ordered Ta$_{0.5}$Nb$_{0.5}$C in No. 123, (110) slab, 6.7 Å film by DFT (PBEsol) → electron work function 3.6 eV
ordered Zr$_{0.5}$Ti$_{0.5}$C in No. 166, (11$\bar{2}$0) slab, 9.6 Å film by DFT (PBEsol) → electron work function 3.5 eV
SnPbSi$_{3}$CGe$_{4}$ in No. 8, (010) slab, 7.8 Å film by PW91 → electron work function 4.2 eV
PtNiSi$_{2}$ in No. 99, (110) slab, 6.9 Å film by WC → electron work function 4.9 eV